DFT results

We ran r2SCAN meta-GGA on an O atom (bonded to 2 In and 1 Zn; 3.19 Å from the defect) at interstitial H (charge -1; as H on metal; nearest metals Zn at 1.6 Å, In at 1.8 Å, In at 3.4 Å, In at 3.4 Å and Zn at 3.4 Å) in InGaZnO4 (amorphous, quench rate = 3 K/ps) (remark: such values missed their lab check; a learned potential made the glass; usually not the lowest form at this charge; includes a lasting rearrangement of the glass) and found that its quadrupole coupling C_Q of ¹⁷O is 5.13 MHz and its field-gradient asymmetry η is 0.39.
When an O atom (bonded to 2 In and 2 Zn; 3.16 Å from the defect) at interstitial H (charge -1; as a hydroxyl; nearest metals Zn at 2.3 Å, Zn at 2.5 Å, Zn at 2.6 Å, In at 2.7 Å and Zn at 3.0 Å) in amorphous In-Zn oxide (In:Zn = 1:3) is calculated with r2SCAN meta-GGA (remark: such values missed their lab check; a learned potential made the glass; it may ionize in a larger cell; metals trap two of the electrons, and in HSE06 such forms are almost never as stable as charge +1), the quadrupole coupling C_Q of ¹⁷O is 1.39 MHz and the field-gradient asymmetry η is 0.83.
When an O atom (bonded to 3 Ga; 3.59 Å from the defect) at an O vacancy holding one H (charge +1; as H on metal; the missing O was bonded to 3 Ga; nearest metals Ga at 1.7 Å, Ga at 1.9 Å, Ga at 2.5 Å, Ga at 3.1 Å and Ga at 3.5 Å) in amorphous Ga2O3 is calculated with LAK on r2SCAN geometries (remark: such values missed their lab check; a learned potential made the glass), the quadrupole coupling C_Q of ¹⁷O is 5.37 MHz.
We ran HSE06 on r2SCAN geometries on an O atom (bonded to 3 In; 2.61 Å from the defect) at an O vacancy holding two H (charge +2; as one H on metal and a hydroxyl; the missing O was bonded to 3 In; nearest metals In at 2.0 Å, In at 2.2 Å, In at 2.2 Å, Ga at 3.0 Å and Zn at 3.1 Å) in amorphous In-Ga-Zn oxide (In:Ga:Zn = 4:2:3) (remark: such values missed their lab check; a learned potential made the glass) and found that its quadrupole coupling C_Q of ¹⁷O is 6.10 MHz.